Within DFT (PBE), the (110) facet of Ru₂IrAg (No. 47) (4.5 Å thick film) is found to have a surface energy σ of 1.70 J/m². N substituting for O in rutile GeO2 (P42/mnm) (1 in 16) was studied in SevenNet-l3i5 (machine-learned potential), where its ΔE_sub equals 4.68 eV.